K2 Pt1 Te2 in Immm, orthorhombic by r2SCAN with spin–orbit coupling (remark: The undoped crystal's own electrons and holes change the coefficient by 10 μV/K or more up to 10¹⁹ per cm³ at 900 K, and the second set's often at heavier doping and lower temperature too. Those values, of which some even have their sign reversed, hang on the gap, and on giving electrons and holes the same relaxation time. r2SCAN usually makes a gap too narrow. HSE06 gives these bands a gap of 1.39 eV) → undoped Seebeck coefficient with scattering by density of states (600 K) -800 μV/K, undoped Seebeck coefficient with scattering by density of states (900 K) -580 μV/K